orthorhombic Mg6ZnBi in Amm2 by r2SCAN → energy of formation -0.01 eV per atom
monoclinic NaCrNpO6 in C2/c by r2SCAN → energy of formation -2.35 eV per atom
orthorhombic Hf3Cu6Ga5 in Immm by r2SCAN → permittivity at 633 nm (ε1) -0.56, permittivity at 633 nm (ε2) 18
monoclinic CuC2N8·H2O in C2/c by r2SCAN → electrons per atom (filled shells, Cu 3d) 9.3, band centre from the valence band top (filled shells, Cu 3d) -2.06 eV, electrons per atom (filled shells, C 2p) 2.3, band centre from the valence band top (filled shells, C 2p) -5.96 eV, electrons per atom (filled shells, O 2p) 5.0, band centre from the valence band top (filled shells, O 2p) -4.43 eV
Ba2ErCl7 in P21/c by r2SCAN+rVV10 → bulk over shear modulus 2.26, longitudinal sound speed 3.76 km/s, transverse sound speed 1.98 km/s, mean sound speed 2.21 km/s, Debye temperature 219 K, minimum lattice thermal conductivity 0.47 W/(m K)
La4CS3 in P2/c by r2SCAN → permittivity at 633 nm (ε1) 2.7, permittivity at 633 nm (ε2) 3.4
orthorhombic SrAl2(PO4)2F2 in P212121 by r2SCAN → mean Bader basin volume (Sr) 17.9 Å³, mean Bader basin volume (Al) 3.1 Å³, mean Bader basin volume (P) 2.7 Å³, mean Bader basin volume (O) 14.7 Å³, mean Bader basin volume (F) 12.2 Å³
tetragonal Nd2ScSi2 in P4/mbm by r2SCAN → energy of formation -0.78 eV per atom